At the r2SCAN meta-GGA level, YPd2Zn9 (space group I41/amd, No. 141) shows a bare conduction-electron plasma energy Ep of 3.64 eV, a smallest eigenvalue of the unscreened plasma frequency tensor of 3.41 eV, a lowest plasmon energy of 12.45 eV, a plasmonic quality factor −ε1/ε2 at 633 nm of 0.48, a percentage of solar radiation absorbed by an opaque slab of 32 % and a luminous transmittance T_lum for a 10 nm thin film of 26 %.
At the r2SCAN meta-GGA level, InNbSeS (space group P3m1, No. 156) shows a bare conduction-electron plasma energy Ep of 3.20 eV, a smallest eigenvalue of the unscreened plasma frequency tensor of 2.61 eV, a lowest plasmon energy of 3.58 eV, an extent of the optically clear region above the plasmon energy of 0.00 eV, a percentage of solar radiation absorbed by an opaque slab of 53 % and a luminous transmittance T_lum for a 10 nm thin film of 44 %.